Computed values

1. trigonal ordered Ga₀.₅Al₀.₅N (space group P3m1), biaxial ε∥ = -0.5%, (0001) plane: GGA-PBEsol electron effective mass m* 0.23 m0
2. tetragonal CaSc₂Sn₂ (space group P4mm), at a pressure of 6 GPa: GGA-PBEsol lattice parameter a 4.668 Å, c-axis length 6.684 Å, crystal density 4.188 g/cm³, nearest-neighbor distance averaged over all atoms 2.786 Å, minimum first-shell distance around Sn 2.721 Å, longest Sn–neighbour distance in the first coordination sphere 2.931 Å
3. tetragonal AlBAs₂ (space group P-4m2): PET-OMAD-S (machine-learned potential) C44 62.46 GPa, Hill-averaged Poisson ratio 0.260, empirical-model Hv 7.834 GPa, polycrystalline longitudinal sound velocity 6.088 km/s, polycrystalline transverse sound velocity 3.467 km/s, ΘD (elastic) 437.4 K
4. trigonal Ge₃S₂Se₄ (space group P3m1), lattice fixed to that of Sn₃S₂Se₄: GGA-PBE (remark: doubtful: a control may not isolate what it is meant to, or may not be quite as described) theoretical Eg 0.00 eV